Simulation summary

PET-OMat-S (machine-learned potential) run on Au4AgCuAl2 [R-3m] finished: volume = 16.3 Å³/atom